Pt2Pd10AsP (space group #139) / r2SCAN meta-GGA / energy of formation: -0.26 eV per atom